Simulation summary

At the DFT-PBEsol level, the Hf site occupied by Al in a stack of amorphous HfO2 between two TiN(001) contacts with an extra 5.2 O per nm² (3.1 Å from the electrode's outer plane at interface 1, in the amorphous HfO2, at a site bonded to 1 N + 7 O, 8.6×10¹³ per cm²) (remark: one site in one model; the defect moves or rebonds away from this site; includes a wider rearrangement of the stack; not checked against measurements) shows a formation energy at the electrode's Fermi level (against fcc Al and hcp Hf) of 2.11 eV.
At the DFT (r2SCAN) level, an O vacancy in a stack of amorphous Al2O3 between W(110) electrodes (1.4 Å from the electrode's outer plane at interface 1, at a site bonded to 1 Al + 3 W, 8.8×10¹³ per cm²) (remark: one site in one model; not checked against measurements) shows a formation energy at the electrode's Fermi level (against O2 molecules) of 4.50 eV and a scavenging energy to move this site's O into the electrode (negative if favourable) (between the electrode's inner atoms) of 4.80 eV.